Simulation summary

r2SCAN ΔSCF on r2SCAN+rVV10 geometries run on α-cristobalite SiO2 (101) with silanol number αOH = 4.9 nm⁻² (single silanols), N atom (in C4H11NSi; bonded to 2 C and Si; accepting an H bond from O) of the adsorbed product of the step O-SiMe2(NMe2)* + H → O-SiMe2(NMeCH2)* + H2 (earlier: SiMe2(NMe2)2 binds at O-H and loses NMe2 as HNMe2), θ = 0.61 nm⁻² (remark: its lab check passed, but had no case like this; the product may have lower forms) finished: BE(N 1s) relative to E_vac of the surface prior to adsorption (single-line experimental calibration) = 404.75 eV
PBEsol ΔSCF on r2SCAN+rVV10 geometries run on Si(100)-p(2×2) (clean, buckled dimers), N atom (bonded to 2 C and Ta, and to Si of the surface; N-C 1.49 to 1.50 Å, N-Ta 2.18 Å, N-surface Si 2.00 Å) of intact adsorbed Ta(NMe2)5, θ = 0.85 nm⁻² (remark: its lab check passed, but had no case like this; partly dissociated, with a bond stretched by over 18%; at best metastable, as a reacted form is lower) finished: BE(N 1s) relative to E_vac of the surface prior to adsorption (single-line experimental calibration) = 405.44 eV
HSE06 ΔSCF on r2SCAN+rVV10 geometries run on gaseous benzotriazole, N atom (bonded to 2 N), free gas-phase molecule finished: vacuum-referenced N 1s core-level binding energy calibrated against one experimental peak = 406.30 eV, N 1s core-level shift with respect to N bound to 3 H atoms in gaseous NH3 = 0.78 eV
PBEsol ΔSCF on r2SCAN+rVV10 geometries run on bare W(110), N atom (bonded to 2 C and Hf, and to W of the surface; one of 3 alike) of intact adsorbed Hf(NMe2)4, coverage 0.88 per nm² (remark: its lab check passed, but had no case like this; at best metastable, as a reacted form is lower) finished: nitrogen 1s electron binding energy below the Fermi level after calibration against a single experimental peak = 398.87 eV
HSE06 ΔSCF on r2SCAN+rVV10 geometries run on bare, unpassivated (100) MgO, N atom (bonded to 3 Si, and to Mg of the surface) of intact adsorbed trisilylamine, θ = 0.71 nm⁻² (remark: its lab check passed, but had no case like this; at best metastable, as a reacted form is lower) finished: BE(N 1s) relative to E_vac of the surface prior to adsorption (single-line experimental calibration) = 402.32 eV
PBEsol ΔSCF on r2SCAN+rVV10 geometries run on bare, unpassivated (110) RuAl, N atom (in C11H22HfN3; bonded to 2 C and Hf; one of 2 alike) of reacted HfCp(NMe2)3 (split into C11H22HfN3 (on Al and Ru) and H (on Ru)), θ = 1.00 nm⁻² (remark: its lab check passed, but had no case like this; other products may be lower; the hole is probably overscreened in this small cell) finished: nitrogen 1s electron binding energy below the Fermi level after calibration against a single experimental peak = 398.00 eV
RPBE ΔSCF on r2SCAN+rVV10 geometries run on gaseous di-sec-butylamine (HNsBu2), N atom (bonded to H and 2 C), free gas-phase molecule finished: vacuum-referenced N 1s core-level binding energy calibrated against one experimental peak = 403.92 eV, N 1s core-level shift with respect to N bound to 3 H atoms in gaseous NH3 = -1.60 eV
RPBE ΔSCF on r2SCAN+rVV10 geometries run on bare, unpassivated (100) TiN, surface N atom (bonded to 5 Ti, and to Si of the adsorbate; level with the adsorbate-free surface's top heavy atom) beside intact adsorbed SiH3(NiPr2), θ = 0.86 nm⁻² (remark: its lab check passed, but had no case like this) finished: nitrogen 1s electron binding energy below the Fermi level after calibration against a single experimental peak = 397.41 eV, N 1s core-level shift with respect to the substrate line = 0.19 eV
PBEsol ΔSCF on r2SCAN+rVV10 geometries run on bare Rh(111), N atom (bonded to H and 2 Si) of intact adsorbed SiMe3(NHSiMe3), coverage 1.01 per nm² (remark: its lab check passed, but had no case like this; at best metastable, as a reacted form is lower) finished: nitrogen 1s electron binding energy below the Fermi level after calibration against a single experimental peak = 397.20 eV
PBEsol ΔSCF on r2SCAN+rVV10 geometries run on pristine ruthenium (0001) substrate, N atom (bonded to 2 H and C, and to Ru of the surface) of intact adsorbed BuNH2, θ = 0.99 nm⁻² (remark: its lab check passed, but had no case like this) finished: nitrogen 1s electron binding energy below the Fermi level after calibration against a single experimental peak = 399.71 eV
r2SCAN ΔSCF on r2SCAN+rVV10 geometries run on H-terminated Ge(100)-(2×1) (one H per dimer atom), N atom (in C6H18HfN3; bonded to 2 C and Hf; one of 3 alike) of the adsorbed product of the step Ge-H* + Hf(NMe2)4 → Ge-Hf(NMe2)3* + HNMe2, θ = 0.78 nm⁻² (remark: its lab check passed, but had no case like this; the product may have lower forms) finished: BE(N 1s) relative to E_vac of the surface prior to adsorption (single-line experimental calibration) = 402.94 eV
PBEsol ΔSCF on r2SCAN+rVV10 geometries run on OH-terminated m-HfO2(-111) (terminal OH: 2.3 nm⁻², bridging OH: 2.3 nm⁻²), N atom (in C2H7N, which has no bond to the surface; bonded to H and 2 C) of reacted Hf(NMe2)4 (split into C6H18HfN3 (on Hf and O) and C2H7N (with H from the slab, with no bond to the surface)), θ = 0.76 nm⁻² (remark: its lab check passed, but had no case like this; other products may be lower) finished: BE(N 1s) relative to E_vac of the surface prior to adsorption (single-line experimental calibration) = 404.14 eV